Simulation summary

InCoF7 (C2/c, No. 15) by r2SCAN+U+rVV10 => heat of formation -2.15 eV per atom